{"compound": "MgO (magnesium monoxide)", "system": "substitutional Ni impurity at the Mg site, N_defect = 1e20 cm^-3, charge state +2, free-carrier scattering omitted", "method": "r²SCAN + T-matrix and Boltzmann transport", "remark": "this method missed its lab check on dopants that give free carriers; the defect's scattering is probably a little low", "k_L (T = 300 K, boundary scattering length 20 nm) [W/mK]": 16.9, "k_L (T = 300 K, boundary scattering length 100 nm) [W/mK]": 26.5, "k_L (T = 300 K, boundary scattering length 1000 nm) [W/mK]": 35.8}
{"compound": "β-gallia", "space_group": "C2/m, No. 12", "system": "substitutional Hf impurity at the Ga site, octahedrally coordinated Ga site, q = +1, defect density 1e20 cm⁻³, without phonon-carrier scattering, orientation-averaged", "method": "HSE06 (partly with r²SCAN force constants) + T-matrix and Boltzmann transport", "remark": "the same calculation in r2SCAN missed its lab check on dopants that give free carriers", "lattice thermal conductivity κ_L at room temperature in the mass-only approximation for defect scattering [W/mK]": 14.0}
{"compound": "beta-carborundum", "system": "interstitial Fe, N_defect = 1e20 cm^-3, charge state +2, free-carrier scattering omitted", "method": "r²SCAN + T-matrix and Boltzmann transport", "remark": "this method missed its lab check on dopants that give free carriers; the defect's scattering is probably a little low; may not be converged in the phonon mesh", "k_L (T = 300 K, boundary scattering length 20 nm) [W/mK]": 28.7, "k_L (T = 300 K, boundary scattering length 100 nm) [W/mK]": 64.0, "k_L (T = 300 K, boundary scattering length 1000 nm) [W/mK]": 120}
{"compound": "ZnInGaO4 (IGZO)", "space_group": "R3m, No. 160", "system": "interstitial Fe, modeled as ordered, defect of charge +3 with 5 unpaired spins, ignoring phonon scattering by free carriers, mean over all directions", "method": "r²SCAN + T-matrix and Boltzmann transport", "remark": "this method missed its lab check on dopants that give free carriers; the defect's scattering is probably a little low; leaves out scattering by the defect's spin or reorientation; the real, disordered material conducts heat much less well", "lattice thermal conductivity (LTC) with 1 × 10^17 defects/cm^3 at room temperature [W/mK]": 24.7, "lattice thermal conductivity at room temperature for a defect concentration of 1 × 10¹⁸ cm⁻³ [W/mK]": 24.5, "300 K lattice thermal conductivity at a defect density of 1E19 cm-3 [W/mK]": 22.8, "κ_L at room temperature with 1 × 10²⁰ defects/cm³ [W/mK]": 16.5, "lattice thermal conductivity at room temperature for a defect concentration of 1 × 10²¹ cm⁻³ [W/mK]": 8.71}
{"compound": "zincblende GeSi", "system": "substitutional Mg impurity at the Si site, ordered cell, defect charge -2, defect density 1e20 cm⁻³, scattering by free carriers not included", "method": "PBEsol (partly with r²SCAN force constants) + T-matrix and Boltzmann transport", "remark": "the same calculation in r2SCAN missed its lab check on dopants that give free carriers; the change in the bonds probably reaches beyond the atoms calculated; the real, disordered material conducts heat much less well", "lattice thermal conductivity κ_L at room temperature in the mass-only approximation for defect scattering [W/mK]": 108, "lattice thermal conductivity κ_L at room temperature including only the force-constant perturbation of the defect [W/mK]": 41.8}
{"compound": "InP (indium monophosphide)", "system": "interstitial Li, N_defect = 1e20 cm^-3, charge state +1, free-carrier scattering omitted", "method": "HSE06 (partly with r²SCAN force constants) + T-matrix and Boltzmann transport", "remark": "the same calculation in r2SCAN missed its lab check on dopants that give free carriers; the defect's scattering is probably a little low", "lattice thermal conductivity at room temperature with defect scattering from force-constant changes only (defect mass neglected) [W/mK]": 48.7}
{"compound": "GaN (gallium mononitride)", "system": "interstitial Cu, +1 charge state, 1 × 10²⁰ defects per cm³, excluding scattering by free carriers, isotropic average", "method": "HSE06 (partly with r²SCAN force constants) + T-matrix and Boltzmann transport", "remark": "the same calculation in r2SCAN missed its lab check on dopants that give free carriers; the defect's scattering is probably a little low", "lattice thermal conductivity at room temperature with defect scattering from force-constant changes only (defect mass neglected) [W/mK]": 135}
{"compound": "α-aluminium oxide", "system": "V_O, neutral defects, 1 × 10²⁰ cm⁻³, directionally averaged", "method": "HSE06 (partly with r²SCAN force constants) + T-matrix and Boltzmann transport", "remark": "the same calculation in r2SCAN missed its lab check; a lower structure may have been missed; this charge state may not be the stable one", "k_L (T = 300 K, boundary scattering length 20 nm) [W/mK]": 11.8, "k_L (T = 300 K, boundary scattering length 100 nm) [W/mK]": 19.3, "k_L (T = 300 K, boundary scattering length 1000 nm) [W/mK]": 28.3}
{"compound": "zinc-blende GaSb", "space_group": "F-43m", "system": "C on Sb's site, charge -1, no free-carrier scattering", "method": "HSE06 (partly with r²SCAN force constants) + T-matrix and Boltzmann transport", "remark": "the same calculation in r2SCAN missed its lab check on dopants that give free carriers; the defect's scattering is probably a little low", "lattice thermal conductivity (LTC) with 1 × 10^17 defects/cm^3 at room temperature [W/mK]": 40.8, "lattice thermal conductivity at room temperature for a defect concentration of 1 × 10¹⁸ cm⁻³ [W/mK]": 40.4, "300 K lattice thermal conductivity at a defect density of 1E19 cm-3 [W/mK]": 37.4, "κ_L at room temperature with 1 × 10²⁰ defects/cm³ [W/mK]": 24.6, "lattice thermal conductivity at room temperature for a defect concentration of 1 × 10²¹ cm⁻³ [W/mK]": 9.75}
{"compound": "BN (boron nitride)", "space_group": "F-43m, No. 216", "system": "substitutional W impurity at the B site, defect density 1e20 cm-3, +1 charge state, 2 unpaired spins, electron-phonon scattering not included", "method": "PBEsol (partly with r²SCAN force constants) + T-matrix and Boltzmann transport", "remark": "the same calculation in r2SCAN missed its lab check on dopants that give free carriers; the defect's scattering is probably a little low; leaves out scattering by the defect's spin or reorientation; from a small supercell, whose images affect the defect strongly", "lattice thermal conductivity κ_L at room temperature including only the force-constant perturbation of the defect [W/mK]": 355}
{"compound": "zinc-blende InAs", "space_group": "F-43m", "system": "Ta on In's site, charge +2, no free-carrier scattering, 1e20 defects/cm³", "method": "PBEsol (partly with r²SCAN force constants) + T-matrix and Boltzmann transport", "remark": "the same calculation in r2SCAN missed its lab check on dopants that give free carriers; the defect's scattering is probably a little low; the change in the bonds probably reaches beyond the atoms calculated; from a small supercell, whose images affect the defect strongly; the host's gap nearly or wholly closes in this functional", "k_L (T = 300 K, boundary scattering length 20 nm) [W/mK]": 2.29, "k_L (T = 300 K, boundary scattering length 100 nm) [W/mK]": 4.15, "k_L (T = 300 K, boundary scattering length 1000 nm) [W/mK]": 7.20}
{"compound": "ZnO (zinc monoxide)", "system": "substitutional As impurity at the Zn site, N_defect = 1e20 cm^-3, charge state +1, free-carrier scattering omitted", "method": "r²SCAN + T-matrix and Boltzmann transport", "remark": "this method missed its lab check on dopants that give free carriers; the defect's scattering is probably a little low", "phonon thermal conductivity normal to the c-axis at room temperature [W/mK]": 23.4, "lattice contribution to the thermal conductivity in the c direction at room temperature [W/mK]": 27.0}
{"compound": "AlAs (aluminium arsenide)", "system": "substitutional Ti impurity at the Al site, N_defect = 1e20 cm^-3, charge state +1, free-carrier scattering omitted", "method": "HSE06 (partly with r²SCAN force constants) + T-matrix and Boltzmann transport", "remark": "the same calculation in r2SCAN missed its lab check on dopants that give free carriers; the defect's scattering is probably a little low", "lattice thermal conductivity κ_L at room temperature including only the force-constant perturbation of the defect [W/mK]": 47.3}
{"compound": "wurtzite InN", "space_group": "P63mc", "system": "Mg on In's site, charge -1, no free-carrier scattering, 1e20 defects/cm³", "method": "HSE06 (partly with r²SCAN force constants) + T-matrix and Boltzmann transport", "remark": "the same calculation in r2SCAN missed its lab check on dopants that give free carriers; the defect's scattering is probably a little low", "phonon thermal conductivity normal to the c-axis at room temperature [W/mK]": 72.9, "lattice contribution to the thermal conductivity in the c direction at room temperature [W/mK]": 76.3}
{"compound": "GaAs (gallium monoarsenide)", "system": "substitutional Sb impurity at the Ga site, charge state +2, free-carrier scattering neglected", "method": "PBEsol (partly with r²SCAN force constants) + T-matrix and Boltzmann transport", "remark": "the same calculation in r2SCAN missed its lab check on dopants that give free carriers; the defect's scattering is probably a little low; the change in the bonds probably reaches beyond the atoms calculated; from a small supercell, whose images affect the defect strongly", "lattice thermal conductivity (LTC) with 1 × 10^17 defects/cm^3 at room temperature [W/mK]": 35.9, "lattice thermal conductivity at room temperature for a defect concentration of 1 × 10¹⁸ cm⁻³ [W/mK]": 35.8, "300 K lattice thermal conductivity at a defect density of 1E19 cm-3 [W/mK]": 34.8, "κ_L at room temperature with 1 × 10²⁰ defects/cm³ [W/mK]": 28.2, "lattice thermal conductivity at room temperature for a defect concentration of 1 × 10²¹ cm⁻³ [W/mK]": 14.7}
{"compound": "AlN (aluminium nitride)", "system": "substitutional Ru impurity at the Al site, +1 charge state, 1 × 10²⁰ defects per cm³, excluding scattering by free carriers, isotropic average", "method": "r²SCAN + T-matrix and Boltzmann transport", "remark": "this method missed its lab check on dopants that give free carriers; the defect's scattering is probably a little low", "k_L (T = 300 K, boundary scattering length 20 nm) [W/mK]": 28.8, "k_L (T = 300 K, boundary scattering length 100 nm) [W/mK]": 58.3, "k_L (T = 300 K, boundary scattering length 1000 nm) [W/mK]": 87.9}
{"compound": "C (carbon)", "space_group": "Fd-3m, No. 227", "system": "interstitial Zn, -1 charge state with 1 unpaired e⁻, excluding scattering by free carriers", "method": "HSE06 (partly with r²SCAN force constants) + T-matrix and Boltzmann transport", "remark": "the same calculation in r2SCAN missed its lab check on dopants that give free carriers; leaves out scattering by the defect's spin or reorientation; rough, as it's largely extrapolated to long waves; from a small supercell, whose images affect the defect strongly", "lattice thermal conductivity at room temperature for a defect concentration of 1 × 10²¹ cm⁻³ [W/mK]": 153}
{"compound": "zincblende aluminum monophosphide", "method": "r²SCAN + Boltzmann transport (3- and 4-phonon and isotope scattering)", "remark": "only informally compared with measurements", "k_L (T = 300 K, boundary scattering length 20 nm) [W/mK]": 14.5, "k_L (T = 300 K, boundary scattering length 100 nm) [W/mK]": 37.4, "k_L (T = 300 K, boundary scattering length 1000 nm) [W/mK]": 76.1}
{"compound": "β-trisilicon tetranitride", "system": "substitutional Mg impurity at the Si site, charge q = 0, 2S = 2, direction-averaged", "method": "r²SCAN + T-matrix and Boltzmann transport", "remark": "this method missed its lab check; leaves out scattering by the defect's spin or reorientation; rough, as it's largely extrapolated to long waves; this method makes the pure crystal's conductivity far too high; the force constants are rough; sensitive to a small gap between the defect's levels", "lattice thermal conductivity at room temperature for a defect concentration of 1 × 10²¹ cm⁻³ [W/mK]": 26.0}
{"compound": "diamond cubic Si", "space_group": "Fd-3m", "system": "Hf on Si's site, neutral, Hf relaxed off the site, 1e20 defects/cm³", "method": "r²SCAN + T-matrix and Boltzmann transport", "remark": "this method missed its lab check", "k_L (T = 300 K, boundary scattering length 20 nm) [W/mK]": 11.5, "k_L (T = 300 K, boundary scattering length 100 nm) [W/mK]": 19.2, "k_L (T = 300 K, boundary scattering length 1000 nm) [W/mK]": 25.1}
{"compound": "m-hafnium dioxide", "system": "substitutional Ca impurity at the Hf site, q = -2, without phonon-carrier scattering, orientational average", "method": "HSE06 (partly with r²SCAN force constants) + T-matrix and Boltzmann transport", "remark": "the same calculation in r2SCAN missed its lab check on dopants that give free carriers; the defect's scattering is probably a little low; the host's anharmonic force constants fit less well than usual", "lattice thermal conductivity (LTC) with 1 × 10^17 defects/cm^3 at room temperature [W/mK]": 13.1, "lattice thermal conductivity at room temperature for a defect concentration of 1 × 10¹⁸ cm⁻³ [W/mK]": 13.0, "300 K lattice thermal conductivity at a defect density of 1E19 cm-3 [W/mK]": 12.9, "κ_L at room temperature with 1 × 10²⁰ defects/cm³ [W/mK]": 11.6, "lattice thermal conductivity at room temperature for a defect concentration of 1 × 10²¹ cm⁻³ [W/mK]": 7.21}
{"compound": "Ge (germanium)", "system": "substitutional Si, N_defect = 1E+20 cm-3, zero defect charge", "method": "HSE06 (partly with r²SCAN force constants) + T-matrix and Boltzmann transport", "remark": "the same calculation in r2SCAN missed its lab check", "k_L (T = 300 K, boundary scattering length 20 nm) [W/mK]": 8.13, "k_L (T = 300 K, boundary scattering length 100 nm) [W/mK]": 17.8, "k_L (T = 300 K, boundary scattering length 1000 nm) [W/mK]": 33.6}
{"compound": "cubic boron monoarsenide", "space_group": "F-43m, No. 216", "system": "substitutional Ni impurity at the B site, defect density 1e20 cm-3, -1 charge state, 2 unpaired spins, electron-phonon scattering not included", "method": "HSE06 (partly with r²SCAN force constants) + T-matrix and Boltzmann transport", "remark": "the same calculation in r2SCAN missed its lab check on dopants that give free carriers; leaves out scattering by the defect's spin or reorientation; from a small supercell, whose images affect the defect strongly; rough, as an atom is too loosely held to be harmonic", "k_L (T = 300 K, boundary scattering length 20 nm) [W/mK]": 17.5, "k_L (T = 300 K, boundary scattering length 100 nm) [W/mK]": 41.4, "k_L (T = 300 K, boundary scattering length 1000 nm) [W/mK]": 66.8}